Calculated properties

crystal & symmetry & theory & tuned fraction of short-range exact exchange [%] & spread of the Wannier function used for tuning [Å²] \\
\hline
BiCu3S3 & P212121 & an optimally tuned hybrid (PBE-based) & 25.0 & 0.85 \\
Cu$_{2}$SiTe$_{3}$ & Cc, #9 & an optimally tuned hybrid (PBE-based) & 24.5 & 5.00 \\
pyrochlore Lu$_{2}$Ti$_{2}$O$_{7}$ & - & an optimally tuned hybrid (PBE-based) & 23.6 & 1.15 \\
benitoite-type BaSi$_{4}$O$_{9}$ & - & an optimally tuned hybrid (PBE-based) & 35.7 & 0.83 \\